[DFT-r2SCAN] ordered Hf0.5Ti0.5SSe, two-dimensional structure, +1.5% uniaxial strain along a shortest lattice vector: resulting in-plane strain in the transverse direction = -0.313 %
[DFT-PBEsol] NbWS4, two-dimensional structure, -1% uniaxial strain in its plane, at right angles to a shortest lattice vector: resulting in-plane strain in the transverse direction = 0.283 %
[DFT-PBE] ordered HfS1.5Se0.5, two-dimensional structure, +0.75% uniaxial strain in its plane, at right angles to a shortest lattice vector: resulting in-plane strain in the transverse direction = -0.135 %
[DFT-PBEsol] VSnSe4, sheet, -0.5% uniaxial strain in its plane, at right angles to a shortest lattice vector: resulting in-plane strain in the transverse direction = 0.119 %
[DFT-PBE] HfSnSeS3, two-dimensional structure, -1.6% uniaxial strain in its plane, at right angles to a shortest lattice vector: resulting in-plane strain in the transverse direction = 0.300 %
[DFT-PBE] BiSb5Te9, two-dimensional structure, +2% uniaxial strain along a shortest lattice vector: resulting in-plane strain in the transverse direction = -0.492 %
[DFT-PBEsol] CoTiO2Br2, two-dimensional structure, +1% uniaxial strain in its plane, at right angles to a shortest lattice vector: resulting in-plane strain in the transverse direction = -0.328 %
[DFT (LDA)] ordered Sn0.5Ge0.5Se0.5Te0.5, two-dimensional structure, -0.8% uniaxial strain in its plane, at right angles to a shortest lattice vector: resulting in-plane strain in the transverse direction = 0.427 %
[DFT-PBE] HfSnSe2S2, sheet, -1.6% uniaxial strain in its plane, at right angles to a shortest lattice vector: resulting in-plane strain in the transverse direction = 0.381 %
[DFT-PBE] PTeAsSe2, two-dimensional structure, +6% uniaxial strain in its plane, at right angles to a shortest lattice vector: resulting in-plane strain in the transverse direction = -0.586 %
[DFT-PBEsol] TiPBr, two-dimensional structure, -1.5% uniaxial strain in its plane, at right angles to a shortest lattice vector: resulting in-plane strain in the transverse direction = 0.175 %
[DFT-PBE] In2SeS, sheet, +2.4% uniaxial strain along a shortest lattice vector: resulting in-plane strain in the transverse direction = -0.684 %
[DFT-r2SCAN] ordered W0.5Mo0.5S1.5Se0.5, two-dimensional structure, +1.6% uniaxial strain in its plane, at right angles to a shortest lattice vector: resulting in-plane strain in the transverse direction = -0.356 %
[DFT-PBE] ordered Bi2Se0.5Te2.5, two-dimensional structure, -1% uniaxial strain along a shortest lattice vector: resulting in-plane strain in the transverse direction = 0.276 %
[DFT-PBE] WMoTe4, sheet, +1.5% uniaxial strain along a shortest lattice vector: resulting in-plane strain in the transverse direction = -0.312 %
[DFT-PBEsol] ordered WSe1.5Te0.5, two-dimensional structure, +1.5% uniaxial strain in its plane, at right angles to a shortest lattice vector: resulting in-plane strain in the transverse direction = -0.233 %
[DFT-PBE] HfPtS2Te2, two-dimensional structure, +1.5% uniaxial strain along a shortest lattice vector: resulting in-plane strain in the transverse direction = -0.258 %
[DFT-r2SCAN] In4TeSeS2, sheet, +1% uniaxial strain in its plane, at right angles to a shortest lattice vector: resulting in-plane strain in the transverse direction = -0.272 %
[DFT-PBE] ordered PbS0.5Se0.5, two-dimensional structure, +1% uniaxial strain in its plane, at right angles to a shortest lattice vector: resulting in-plane strain in the transverse direction = -0.418 %
[DFT-PBE] GeAsSe, two-dimensional structure, +2% uniaxial strain in its plane, at right angles to a shortest lattice vector: resulting in-plane strain in the transverse direction = -1.168 %
[DFT-PBEsol] Bi3SbSe6, two-dimensional structure, +2% uniaxial strain in its plane, at right angles to a shortest lattice vector: resulting in-plane strain in the transverse direction = -0.498 %
[DFT-PBEsol] CdNi2Br6, two-dimensional structure, +2% uniaxial strain in its plane, at right angles to a shortest lattice vector: resulting in-plane strain in the transverse direction = -0.503 %
[DFT-r2SCAN] MnSb2F12, two-dimensional structure, -0.75% uniaxial strain in its plane, at right angles to a shortest lattice vector: resulting in-plane strain in the transverse direction = 0.265 %
[DFT-PBEsol] ordered Sn0.5Ge0.5O2, two-dimensional structure, -0.8% uniaxial strain along a shortest lattice vector: resulting in-plane strain in the transverse direction = 0.229 %
[DFT-PBEsol] ordered Sb2Se2.5S0.5, two-dimensional structure, +1.6% uniaxial strain in its plane, at right angles to a shortest lattice vector: resulting in-plane strain in the transverse direction = -0.193 %
[DFT-PBEsol] ZrSnS2Se2, sheet, +2% uniaxial strain along a shortest lattice vector: resulting in-plane strain in the transverse direction = -0.543 %
[DFT (LDA)] Bi2AsSb3Se4Te5, two-dimensional structure, -1.2% uniaxial strain along a shortest lattice vector: resulting in-plane strain in the transverse direction = 0.290 %